{"formula": "CO adsorbed on AlN(0001), with three F for every four top Al atoms", "case": "coverage 1.00 per nm², intact", "xc": "r²SCAN+rVV10", "remark": "the slab has an unscreened polarization field; a bond of the surface opens", "deformation energy of the surface [eV]": 0.37, "deformation energy of the adsorbate [eV]": 0.01, "interaction energy of the deformed adsorbate and surface [eV]": -1.54, "nonlocal dispersion term of the adsorption energy [eV]": -0.12, "zero-point energy change on adsorption [eV]": 0.07, "highest harmonic wavenumber of the adsorbate [cm-1]": 2302}
{"formula": "Ge(111), with one H on each top Ge atom", "case": "etch step (*Ge)GeH2Cl + HF(g) → *GeH + GeH2ClF(g) (HF breaking the last Ge-Ge back bond), 1.25 nm² cell", "xc": "r²SCAN+rVV10", "remark": "this method missed its lab check on barriers", "activation barrier (from the adsorbed state) [eV]": 1.90, "transition-state energy (relative to the separated reactants) [eV]": 1.58, "reverse barrier (from the adsorbed products) [eV]": 1.67}
{"formula": "the reaction SiH3CH3* → SiH2CH3* + H* on Si-terminated tetragonal MoSi2(112) precovered with 6.5 CH3 per nm²", "case": "1.24 nm² cell", "xc": "r²SCAN+rVV10//rev-vdW-DF2", "remark": "the same calculation in rev-vdW-DF2 missed its lab check on clean surfaces' barriers; the layer has a lower arrangement that the search missed; the barrier may be far too high, as the path may not begin at the reactant's lowest pose; the surface itself rearranges; counts from the reactant's rearranged layer; the top may be too high, as its layer is in a higher form than the reactant's; may include a further rebuilding of the surface; the barrier may be far too high, as the top wasn't joined to the reactant; no saddle, as the path falls straight to the products", "energy of the proposed path's top relative to the gas-phase reactant [eV]": 0.47}
{"formula": "binding of C₃H₂O₄²⁻ to [Ru(C₃H₂O₄)₂(H₂O)₂]⁻ in water to give [Ru(C₃H₂O₄)₃]³⁻ and 2 H₂O", "case": "ligand, in any protonation state: malonate", "xc": "r²SCAN-D4/SMD//B3LYP-D4 with 12 explicit outer waters", "remark": "the same calculation in ωB97M-V/SMD missed its lab check; the method's mean absolute error on like measurements is 2.9 log units", "log10 of the binding constant at 25 °C": 0.7}